r2SCAN gives FeMnPt2 (I-4m2) a ΔE_f of -0.44 eV per atom.
optB88-vdW predicts that BaSnZn (C2/m) (remark: doubtful: it includes the strain energy of another functional's geometry) has a ΔE_f of -0.54 eV per atom.
PET-OMat-S (machine-learned potential) gives Al2AsBP2 (I-4m2) a ΔE_f of -0.25 eV per atom.
r2SCAN predicts that Al2SSeTe (Cm) has a ΔE_f of -0.89 eV per atom.
SevenNet-l3i5 (machine-learned potential) gives Cu3Si2 (R-3m) a ΔE_f of 0.07 eV per atom.
r2SCAN gives ordered Mg1.5Zn0.5Ag (P4/mmm) a ΔE_f of -0.16 eV per atom.
PET-OMAD-S (machine-learned potential) predicts that W3Ta (Pm-3n) has a ΔE_f of 0.11 eV per atom.
PBEsol gives Al2C2La3Ti3 (Fmmm) a ΔE_f of -0.16 eV per atom.
HSE06 gives Ca3Sn (Pm-3m) a ΔE_f of -0.48 eV per atom.
r2SCAN predicts that Cu3V2O8 (P-1) has a ΔE_f of -1.71 eV per atom.
GAM predicts that CuKNa2O2 (I4/mmm) has a ΔE_f of -0.90 eV per atom.
r2SCAN-L gives Cd6S7Zn (R3m) (remark: doubtful: it includes the strain energy of another functional's geometry) a ΔE_f of -0.79 eV per atom.
LAK predicts that Al2N7Sc3Y2 (R-3m) (remark: doubtful: it includes the strain energy of another functional's geometry) has a ΔE_f of -1.66 eV per atom.
optB88-vdW gives Na2LaBiTeS3 (Pm) a ΔE_f of -1.36 eV per atom.
vdW-DF2 predicts that BaCu (R-3m) has a ΔE_f of -0.22 eV per atom.
PET-MAD-S 1.6+D3(BJ) (machine-learned potential) gives ordered Cs0.5Rb0.5I (P4/mmm) a ΔE_f of -1.96 eV per atom.